* MgY2In9 [P4/mmm]: WC electronic DOS in a window of about ±0.4 eV centered on the Fermi energy 0.452 states/eV per atom
* monoclinic Mg<sub>13</sub>Co [C2/m], neutral vacant Mg site (site 1 of 5), 28 atoms/cell: PBEsol electronic DOS in a window of about ±0.4 eV centered on the Fermi energy 0.455 states/eV per atom
* orthorhombic SrAg<sub>3</sub>Al<sub>2</sub> [Cmcm]: SCAN+rVV10 electronic DOS in a window of about ±0.4 eV centered on the Fermi energy 0.367 states/eV per atom
* Cr3Al4 [I4/mmm], neutral Cr vacancy (8-fold site), 35-atom cell: r2SCAN electronic DOS in a window of about ±0.4 eV centered on the Fermi energy 0.467 states/eV per atom, spin polarization ratio near the Fermi energy -17.81 %, total magnetic moment per cell 9.059 μB, maximum local spin moment 2.369 μB
* tetragonal SrCa<sub>2</sub>Zn<sub>2</sub> [I4/mmm]: PBEsol electronic DOS in a window of about ±0.4 eV centered on the Fermi energy 0.963 states/eV per atom
* rhombohedral Mg<sub>2</sub>AuZn<sub>3</sub> [R-3m], Cd replacing Mg, 1 out of 8: PBEsol electronic DOS in a window of about ±0.4 eV centered on the Fermi energy 0.244 states/eV per atom
* hexagonal Y<sub>4</sub>SnN<sub>2</sub>S [P-6m2]: SOGGA electronic DOS in a window of about ±0.4 eV centered on the Fermi energy 0.329 states/eV per atom
* 6R-TaSe<sub>2</sub>, Te replacing Ta (site 2 of 2), 1 out of 8: r2SCAN+D3(BJ) electronic DOS in a window of about ±0.4 eV centered on the Fermi energy 0.440 states/eV per atom
* tetragonal Ba<sub>2</sub>Zn [I4/mmm], Ag replacing Zn, 1 out of 9: r2SCAN+rVV10+SOC electronic DOS in a window of about ±0.4 eV centered on the Fermi energy 0.913 states/eV per atom
* IrPt7 [Fm-3m], neutral Pt vacancy (next to 2 Ir and 10 Pt), 32-atom cell: r2SCAN electronic DOS in a window of about ±0.4 eV centered on the Fermi energy 1.376 states/eV per atom
* trigonal Pd<sub>13</sub>Al<sub>9</sub> [P-3m1], Au replacing Pd (site 1 of 4), 1 out of 26: PBEsol electronic DOS in a window of about ±0.4 eV centered on the Fermi energy 0.303 states/eV per atom
* stannite Cu<sub>2</sub>CoGeS<sub>4</sub>, B replacing Ge, 1 out of 4: PBEsol (remark: not the ground state; doubtful: the moment doesn't fit the electron count, so bands are partly filled on this k-mesh) electronic DOS in a window of about ±0.4 eV centered on the Fermi energy 0.512 states/eV per atom, spin polarization ratio near the Fermi energy -24.03 %, total magnetic moment per cell 9.883 μB, maximum local spin moment 1.814 μB
* B2 NpTe, Br replacing Te, 1 out of 16: LDA (VWN) electronic DOS in a window of about ±0.4 eV centered on the Fermi energy 3.127 states/eV per atom, spin polarization ratio near the Fermi energy 84.70 %, total magnetic moment per cell 75.04 μB, maximum local spin moment 4.036 μB
* hexagonal Ru<sub>3</sub>Pt [P6<sub>3</sub>/mmc]: r2SCAN electronic DOS in a window of about ±0.4 eV centered on the Fermi energy 1.080 states/eV per atom
* monoclinic Ag<sub>2</sub>Al [Cm]: PBEsol electronic DOS in a window of about ±0.4 eV centered on the Fermi energy 0.272 states/eV per atom
* orthorhombic YbCu<sub>4</sub>Al<sub>8</sub> [Immm], neutral Yb-on-Cu antisite defect, 26 atoms/cell: r2SCAN (remark: doubtful) electronic DOS in a window of about ±0.4 eV centered on the Fermi energy 0.667 states/eV per atom